amorphous SiO2 bearing 4.1 OH groups per square nanometer, surface Si atom (bonded to 4 O, and to O of the adsorbate; 1.5 Å below the adsorbate-free surface's top heavy atom) beside intact adsorbed AlMe2(OiPr), coverage 0.69 per nm² by r²SCAN+rVV10 (remark: one small patch, and a learned potential made the glass; the surface is metastable, as it has a lower form; at best metastable, as a reacted form is lower) => shortest Si-O bond distance 1.64 angstrom, Si-O bond length (max) 1.97 angstrom, Si–O bond length to the adsorbate 1.73 angstrom